First-principles data

S (space group No. 63) (3 GPa) was studied in r2SCAN+D3(BJ) (remark: doubtful), where its hole eff. mass (directional harmonic avg.) equals 0.451 m₀.